intermetallic Tb₂ZrAl₉ (P4/mmm), (112) surface plane by DFT-r2SCAN -> work function 4.0 eV
TiRu₇O₁₆ (titanium ruthenium oxide) (Immm), (100) surface plane by DFT-r2SCAN -> work function 5.8 eV
ScZr₂Si₂ (scandium zirconium silicide) (P4/mbm), (210) surface plane by r2SCAN+rVV10 -> work function 3.3 eV
La3Bi2Te (Immm), (103) surface by r2SCAN+rVV10 -> work function 3.1 eV
Zr₄CN (I4₁md), (110) surface plane by DFT-r2SCAN -> work function 3.1 eV
W₂FeB₂ (tungsten iron boride) (Immm), (013) surface plane by DFT-r2SCAN -> work function 4.7 eV
ThCr2Si2-type SrPd₂Sb₂, (105) surface plane by r2SCAN+rVV10 -> work function 3.5 eV
SmFe₂SiC (Cmcm), (110) surface plane by DFT-r2SCAN -> work function 2.7 eV
La3Pd4Ga4 (Immm), (107) surface by DFT-r2SCAN -> work function 3.6 eV
intermetallic Pt₃CuAl (Cmcm), (131) surface plane by DFT-r2SCAN -> work function 5.0 eV
WNi6Zn (Cmmm), (021) surface by DFT-r2SCAN -> work function 4.8 eV
intermetallic Ir₂MnGa (Fm3̄m), (111) surface plane by DFT-r2SCAN -> work function 4.8 eV
Zr3SiO (Cmcm), (130) surface by DFT-PBEsol -> work function 3.7 eV
Ce₃Bi₂S (cerium bismuth sulfide) (Immm), (010) surface plane by DFT-r2SCAN -> work function 3.2 eV
intermetallic YIn₂Sn (P4/mmm), (110) surface plane by DFT-r2SCAN -> work function 3.8 eV
HfNiGe (Pnma), (112) surface, no spin by DFT-r2SCAN -> work function 4.4 eV